Simulation summary

DFT-r2SCAN gives TaW (P2_1/m, monoclinic) a bulk modulus of 256 GPa.

DFT-r2SCAN gives TiPt9Al2 (P4/mmm, tetragonal) a bulk modulus of 251 GPa.

r²SCAN+rVV10 gives (H3O)2ZrF6 (C2/c, monoclinic) a bulk modulus of 38 GPa.

DFT-r2SCAN predicts that SrCu3Zr4O12 (Im-3) has a bulk modulus of 201 GPa.

DFT-r2SCAN predicts that ScPt2Al (Fm-3m, cubic) has a bulk modulus of 169 GPa.

DFT-r2SCAN gives Dy2O2(SO4) (C2/c) a bulk modulus of 138 GPa.

DFT-r2SCAN gives triclinic ruthenium tetraphosphide a bulk modulus of 157 GPa.

DFT-r2SCAN predicts that Ca2ZnSi2 (C2/m, monoclinic) has a bulk modulus of 56 GPa.

DFT-r2SCAN predicts that Pt2Ge3 (Pnma, orthorhombic) has a bulk modulus of 135 GPa.

DFT-r2SCAN predicts that V2NiRh (P4/mmm, tetragonal) has a bulk modulus of 239 GPa.

r²SCAN+rVV10 gives BaLaCuSe3 (Pnma) a bulk modulus of 46 GPa.

r²SCAN+U predicts that RbCr3O8 (C2/m, monoclinic) has a bulk modulus of 32 GPa.